First-principles data

Formula; Space group; Functional; Bulk modulus B [GPa]
CSiO4; C2221; GGA-PBE; 55